When Mo(PF3)5 on the (110) surface of molybdenum precovered with 3.4 iodine atoms per nm² (in-plane cell area 1.75 nm²) is calculated with rev-vdW-DF2 (remark: an adsorbed state may be short-lived), the shortest bond from adsorbate Mo to surface Mo is 2.72 Å, the shortest interfacial F–Mo bond, adsorbate F to surface Mo is 2.30 Å, the shortest interfacial P–Mo bond, adsorbate P to surface Mo is 2.34 Å, the longest Mo-P bond length in the adsorbate is 2.94 Å and the longest F-P bond length in the adsorbate is 1.74 Å.